Simulation summary

With HSE, we obtain for the Cu_Hf defect in monoclinic hafnium oxide (charge +1, spin 1, about C1 symmetry, nucleus: Cu with 4 O at 1.80 to 1.84 Å, part of the defect, 1.84 Å from the atom with the most spin) (remark: transition-metal guests' couplings missed their lab check; a lower, rearranged state exists; the ground state is unsure) a principal ⁶³Cu hyperfine value (smallest in size) of -31.1 MHz, a principal ⁶³Cu hyperfine value (middle in size) of -50.7 MHz, a principal ⁶³Cu hyperfine value (largest in size) of -65.1 MHz and a core-polarization part of the isotropic ⁶³Cu hyperfine coupling of -1.74 MHz.
With HSE06 on r²SCAN geometries, we obtain for an O atom (bonded to 1 Ga and 2 Zn; 3.42 Å from the defect) at an O vacancy holding two H (charge +2; as one H on metal and a hydroxyl; the missing O was bonded to 2 In and 2 Ga; nearest metals Ga at 1.8 Å, In at 2.0 Å, Ga at 2.4 Å, In at 2.6 Å and In at 3.7 Å) in amorphous InGaZnO4 (cooled at 270 K/ps) (remark: such values missed their lab check; a learned potential made the glass) a quadrupole coupling C_Q of ¹⁷O of 5.58 MHz.
Calculations on diffusion of interstitial Pd in quartz (silica) in #154 (path: the lowest for long-range travel along one line, charge 0) with r²SCAN (remark: not checked against measurements) yield a migration barrier of 0.06 eV.
Calculations on adsorbed cyclo-C(CHCH2)CHCHCHCHCH on the (10-11) surface of ruthenium with detailed balance with unit sticking on RPBE//rev-vdW-DF2 (remark: the same calculation in rev-vdW-DF2 missed its lab check on binding energies) yield a log10 of the desorption rate constant in s⁻¹ (200 °C) of 1.2, a log10 of the desorption rate constant in s⁻¹ (300 °C) of 4.4 and a log10 of the desorption rate constant in s⁻¹ (400 °C) of 6.7.
With PBEsol + Landauer transport, we obtain for C interstitial at the asymmetric Σ75 (3 -4 0)/(2 -11 10) grain boundary in bcc Mo (52.2°) (stability rank 57 (of 140 sites, from the most stable down) by ML interatomic potential, 0.67 solute atoms per nm² of area) (remark: the same calculation in r2SCAN missed its lab check on pure metals' clean boundaries) a specific resistance added to the clean boundary's of 0.023 fΩ m², a specific resistance of 0.930 fΩ m², a mean electron reflection probability (incident from the (3 -4 0) grain) of 53.4 %, a mean electron reflection probability (incident from the (2 -11 10) grain) of 52.7 % and a Landauer conductance per area of 0.5708 ×10¹⁵ S/m².
With LAK on r²SCAN geometries, we obtain for an In atom (neighbours O at 2.03, 2.12, 2.14 and 2.21 Å; nearest metal Zn at 3.01 Å; 1.99 Å from the defect) with the most spin in its sphere at an O vacancy (charge +1; the missing O was bonded to 1 In and 3 Zn; nearest metals Zn at 2.0 Å, In at 2.0 Å, Zn at 2.3 Å, Zn at 2.4 Å and Zn at 3.6 Å) in amorphous InZnO_x (In/Zn = 1/5) (remark: a learned potential made the glass; this form is never the stable one in HSE06) a net s spin on the atom (in its PAW sphere) of 0.034 electrons, a net p spin on the atom (in its PAW sphere) of 0.045 electrons and a net d spin on the atom (in its PAW sphere) of 0.008 electrons.
With r²SCAN+rVV10, we obtain for anatase TiO2 co-doped with 1 Ga substituting for Ti and 1 interstitial Li per 8 formula units (most stable configuration found, fully relaxed cell, P222 symmetry, ideal anatase axes with a ≤ b) (remark: not checked against measurements) a lattice constant a of 3.801 Å, a lattice constant b of 3.801 Å, a lattice constant c of 9.477 Å, a volume per formula unit of 34.23 Å³ and a largest deviation of a cell angle from 90° of 0.1 degrees.
Calculations on the reaction Ir(EtCp)(chd)* → Ir(cyclo[C(CHCH3)CHCHCHCH])(chd)* + H* on Ir(111) precovered with 1.2 (EtCp) per nm² (1.61 nm² cell, chd: 1,3-cyclohexadiene) with harmonic transition-state theory on r²SCAN+rVV10//rev-vdW-DF2 (remark: the same calculation in rev-vdW-DF2 missed its lab check on clean surfaces' barriers; any barrier to entering the layer is left out; may be too fast, as any rise to the separated fragments isn't counted) yield a log10 of the reaction probability per collision from the gas (300 °C, if the layer doesn't block it) of -0.1.